Simulation summary

According to DFT-HSE06, a regular Si-Si bond with added N near the interface of SiO2 on Si(001) (0.2 Å into the amorphous SiO2 from interface 2) (remark: one site in one model; the defect moves or rebonds away from this site; this method missed its lab check) has a thermodynamic transition level ε(+1/0) relative to the Si valence band maximum of 0.63 eV.
According to rev-vdW-DF2, CuI on CH3CH(CH2)CH3-covered, Al-terminated θ-CuAl2(001) (CH3CH(CH2)CH3 coverage 3.4 nm⁻²) (cell cross-section 1.46 nm^2) (remark: this method missed its lab check on clean surfaces; the surface itself rearranges) has an adsorption energy E_ads (negative = bound) of -3.25 eV and a shift in adsorption energy vs. the clean surface (positive if weaker) of -0.06 eV.
According to RPBE ΔSCF on r2SCAN+rVV10 geometries, a Si atom (in C5H16NSi2; bonded to N and 2 C, and to Pt of the surface) of reacted SiMe3(NHSiMe3) (split into C5H16NSi2 (on Pt) and CH3 (on Pt)) on bare Pt(111) (coverage 0.94 per nm²) (remark: not checked against measurements; other products may be lower) has a core-level Si 2p3/2 binding-energy shift (relative to Si bonded to N and 3 C in gaseous SiMe3(NHSiMe3), after adding the adsorbate-free surface's work function) of -0.20 eV.
According to PBEsol ΔSCF on r2SCAN+rVV10 geometries, a Cl atom (bonded to Mo; one of 2 alike) of intact adsorbed MoO2Cl2 on OH-terminated AlN(0001) with H2O replacing OH on one in four of the top Al atoms (surface concentration Γ = 1.00 nm⁻²) (remark: not checked against measurements; the slab has an unscreened polarization field; the surface is metastable, as it has a lower form; less sure, as electrons probably drifted into a level that the hole pulls down) has a Cl 2p3/2 core-electron binding energy shift (ΔCEBE) relative to Cl bound to Mo in an isolated MoO2Cl2 molecule of -2.72 eV.
According to DFT-HSE06, a pair made of aluminum on a lattice site and tellurium on a lattice site in Si (lowest formation energy configuration for each q) (remark: a charge isn't stable at this strain) has a thermodynamic transition level +1/0 above the valence band edge for -2% biaxial strain on (001), in the most stable defect orientation of 0.904 eV and a thermodynamic transition level +1/0 above the valence band edge for +2% biaxial strain on (001), in the most stable defect orientation of 0.862 eV.
According to CCSD(T)//ωB97X-D3(BJ), the gas-phase protolysis MoO2Br2 + PH3 → MoO2(PH2)Br + HBr (remark: the same calculation in ωB97M-V missed its lab check on activation energies; its basis overbinds saddles with such heavy atoms, so the barrier is probably too low) has an activation enthalpy at 298 K relative to the separated reactants on the singlet surface of 117.1 kJ mol⁻¹.
According to DD-PBE0 on HSE06 geometries, a pair made of a beryllium dopant on a boron site and a silicon dopant on a boron site in hexagonal BN (q = -1, S = 1/2, approximately C1 symmetry, experimental lattice) (remark: this charge is never the stable one) has a total net spin on boron atoms of 0.11 electrons, a total net spin on beryllium atoms of 0.00 electrons, a total net spin on nitrogen atoms of 0.32 electrons and a total net spin on silicon atoms of 0.57 electrons.
According to DD-r2SCAN, a gallium dopant on a zirconium site in monoclinic ZrO2 in P21/c (M_tot = 3 μ_B at q = +2, M_tot = 2 μ_B at q = +1) (remark: the same atoms are lower as another defect; the host also self-traps holes; from an extrapolated curve; such barriers missed their lab check, and real ones can be far lower) has a classical activation energy for hole capture at charge +1, from the CC diagram of 0.05 eV and a Marcus activation energy for hole capture by the defect in charge state +1 of 0.05 eV.